Simulation summary

amorphous InGaZnO4 of low density (5.24 g/cm³), Zn atom (bonded to 4 O; 2.59 Å from the defect) at interstitial H (charge +1; as a hydroxyl; nearest metals In at 2.6 Å, Zn at 2.6 Å, Ga at 2.7 Å, In at 2.8 Å and Zn at 2.8 Å); LAK on r²SCAN geometries (remark: such values missed their lab check; a learned potential made the glass); ⁶⁷Zn quadrupolar coupling constant C_Q 29.4 MHz